crystal  symmetry  case  functional  remark  result
(1 0 1)-oriented BaPRu surface  P4/nmm  11.2 Å film  DFT-HSE06  -  average DOS within approximately ±0.2 eV of the Fermi level 0.541 states/eV per atom
lithium azide (LiN3)  C2/m  -  BLYP+D3  doubtful  hole conductivity effective mass (directional harmonic mean) 2.012 mₑ